Within r²SCAN, B trapped at a vacancy of Al in Ni2Al3 in P-3m1 (most stable Al vacancy site, B with 6 Ni and 6 Al neighbors) (remark: not checked against measurements; the lowest interstitial has a host atom off its site, which may take a high barrier to reach; in the undisturbed crystal it would dissolve less, bind to vacancies more strongly and perhaps move faster) is found to have an Eb of interstitial B to the vacancy (no ZPE, Eb > 0 for attraction) of 2.83 eV and an interstitial B–vacancy binding energy including zero-point energy (positive = attractive) of 2.84 eV.

an unsupported (001) nanosheet comprising 6 cationic layers of antipolar Pbca-ZrO2 (indexed on a 10.1 × 5.3 × 5.1 Å cell, clean surfaces, 1 La substituting for Zr and 1 interstitial H per 53 Å² cell, dopants in the surface cation layer) was studied in r²SCAN+rVV10 (remark: not checked against measurements; includes a lasting rearrangement of the host), where its solution energy relative to hexagonal La2O3, H2O and monoclinic ZrO2 equals -2.260 eV per La and its change in E_vac(dopant side) − E_vac(far side) due to doping equals -0.38 eV.

Within RPBE, P substituting for Sc at the coincidence interface of Al3Sc(111) with N-terminated wurtzite AlN(000-1) (one solute atom per 1.16 nm², matched at 4:13 surface cells, rotated by 13.9°, AlN strained by 3.2% and 3.2%) (remark: not checked against measurements; an idealized interface, with no sites tried inside the AlN; the solute relaxes over 1 Å off that site) is found to have a minimum segregation energy over all sites, relative to a substitutional site in bulk Al3Sc (negative if bound) of -1.51 eV.

Interstitial Br diffusion in TaN in P-6m2 (kick-out configuration with Br in place of N at the energy minimum, transport along the fastest axis [001]) was studied in r²SCAN+rVV10 + harmonic transition-state theory on rescaled r²SCAN geometries and vibrations (remark: not checked against measurements; the small cell strains the interstitial, raising its energy; the small cell strains the saddle, raising its energy; a lower path may have been missed; most of the impurity would be trapped at vacancies, so a measured diffusivity would be lower; reaching this path from the most stable site may cost more), where its log₁₀[D(100 °C)/(m² s⁻¹)] equals -79.9, its log₁₀[D(400 °C)/(m² s⁻¹)] equals -47.3, its log₁₀[D(800 °C)/(m² s⁻¹)] equals -32.4, its Arrhenius activation energy Ea of diffusion at 400 °C equals 5.38 eV and its log₁₀ of the diffusivity prefactor in m²/s at 400 °C equals -7.1.

SiCH3 on Pt(111) was studied in r²SCAN+rVV10//rev-vdW-DF2 (remark: the same calculation in rev-vdW-DF2 missed its lab check), where its E_f [CH4(g)/SiH4(g)/H2(g) reference] equals -2.59 eV.

Within rev-vdW-DF2, the band of the Hf-S stretch of S bonded to Ge and Hf (mixed with the Ge-S stretch of S bonded to Ge and Hf; one mode per cell) at the reacting site after the step S-H* + HfCl4 → S-HfCl3* + HCl on Ge(100)-(2×1), with one SH and one H on each dimer, and every SH on the same side of the row (1.3 nm² cell) (remark: the product may have lower forms) is found to have a mean length of the bonds involved in the stretch of 2.422 angstrom.

Within r²SCAN with HSE06 band edges, the point defect Ir_{Be} in alpha-BeO (under the most favourable growth conditions for the dopant, Δμ_Ir = 0 eV and Δμ_Be = -4.52 eV relative to the elemental phases) (remark: an unsure finite-size correction; not converged with the cell's size; not checked against measurements) is found to have a formation energy E_f of the defect with charge -5 for a Fermi level at the top of the valence band of 43.51 eV.

Within GGA-PBEsol, Mg at the Σ3 (111)[1-10] symmetric tilt grain boundary in fcc Rh (one solute atom per 0.75 nm²) (remark: the same calculation in r2SCAN missed its lab check) is found to have a min E_seg vs. substitutional solute in bulk Rh (E_seg < 0: segregation favored) of -0.09 eV.

Within DFT-LDA, polar orthorhombic (Pca21) ZrO2 with Sn on 6.25% of the cation sites (coherent with the (001) plane of the polar phase at -2% biaxial strain, in its own most stable orientation, one SQS supercell (Zr30Sn2O64)) (remark: not checked against measurements) is found to have a total energy relative to the ferroelectric orthorhombic (Pca2_1) film of -22.9 meV per formula unit.

Within LAK on r²SCAN geometries, an O atom (bonded to 1 In and 3 Zn; 2.82 Å from the defect) at an O vacancy holding one H (charge +1; as H on metal; the missing O was bonded to 2 In and 1 Zn; nearest metals Zn at 1.8 Å, In at 2.0 Å, In at 2.3 Å, In at 3.2 Å and Zn at 3.5 Å) in amorphous ternary oxide containing indium and zinc in a mole ratio of 1 to 2 (remark: such values missed their lab check; a learned potential made the glass) is found to have a C_Q(¹⁷O) of -1.26 MHz.

Within PBEsol on HSE06 geometries, the Ca_{Al}–Va_{Al} center in corundum (Al2O3) (charge -3, spin 1/2, about C1 symmetry, nucleus: O with 2 Al at 1.79 to 1.83 Å and 1 Ca at 2.07 Å, with the most spin) is found to have an a_iso(¹⁷O) of -52.2 MHz, an A_dip(¹⁷O) (A∥ = A_iso + 2A_dip) of -82.5 MHz, a ¹⁷O quadrupole coupling constant of -9.24 MHz and a spin-up minus spin-down electron count in the atom's Voronoi cell of 0.529 electrons.

Within PBEsol ΔSCF on r²SCAN+rVV10 geometries, a C atom (bonded to 2 H, C and Zn; one of 2 alike) of intact adsorbed ZnEt2 on bare Si0.5Ge0.5(100) slab with surface dimers buckled in a p(2 × 2) pattern (adsorbate coverage of 0.82 per nm²) (remark: its lab check passed, but had no case like this; one random arrangement of the alloy; at best metastable, as a reacted form is lower) is found to have a binding energy Eb of the carbon 1s level with respect to the vacuum level of the surface without adsorbates (calibrated to one measured line) of 287.95 eV.

GaN (P63mc) with B on 2.78% of the Ga sites (1.2×10²¹ cm⁻³) (periodic array of neutral dopants, at the undoped r2SCAN lattice, no spin-orbit coupling) was studied in LAK on r²SCAN geometries (remark: not checked against measurements), where its doping-induced valence band edge shift (aligned at the host cores) equals 0.021 eV, its unfolded weight at the valence band edge Ev equals 96 %, its fraction of the valence band edge state on boron equals 0.1 %, its conduction-band shift ΔEc relative to the undoped crystal, aligned at the host cores equals -0.045 eV, its unfolded weight at the conduction band edge Ec equals 98 % and its B share of the CB edge equals 1.0 %.

the gas-phase ion-pair formation e⁻ + Pt(CO)2(thf) → Pt(CO)2⁻ + THF⁺ + e⁻ (thf: tetrahydrofuran) was studied in r²SCAN-D4//ωB97X-D3(BJ) (remark: not checked against measurements), where its 0 K thermochemical threshold energy equals 8.17 eV.

the reaction in which H2O2 oxidizes the Si-Si bond of the silicon model cluster SiF3-SiH2SiH3 in water (explicit solvation by 3 extra waters, 1 molar etchant, oxidation in more than one elementary step) was studied in ωB97M-V/C-PCM//B3LYP-D4 (remark: this method missed its lab check), where its G_rel of the reactant complex (RC) at 25 °C, with the infinitely separated reactants set to zero equals 26.7 kJ/mol, its first transition-state free energy referenced to the reactants at infinite separation (silicon–oxygen bond formation, 25 °C) equals 33.8 kJ/mol, its free energy of intermediate 1 (adduct) at 25 °C with respect to the separated reactants equals 27.1 kJ/mol, its Gibbs free energy of the second intermediate (adduct) relative to the separated reactants at 25 °C equals 42.6 kJ/mol, its TS3 ΔG relative to infinitely separated reactants, Si-O bond formation, Si-Si bond cleavage, O-O bond cleavage and H transfer, 25 °C equals 68.8 kJ/mol and its ΔG(separated reactants → product complex) at 25 °C equals -502.8 kJ/mol.

Within r²SCAN on HSE06 geometries, Pd on Hf's site in monoclinic HfO2 in P21/c (charge +1, spin 1/2, about C1 symmetry) is found to have a total hafnium spin population of -0.03 electrons, a total oxygen spin population of 0.93 electrons and a total palladium spin population of 0.10 electrons.